Calculated properties

Compound, Symmetry, Method, Remark, Result
VTe2, P-6m2, LDA, doubtful: it includes the strain energy of another functional's geometry, formation energy -0.24 eV/atom
monoclinic lithium cadmium aluminum telluride LiCdAlTe3, Cm, r²SCAN, without LO-TO splitting, highest zone-center phonon 340 cm-1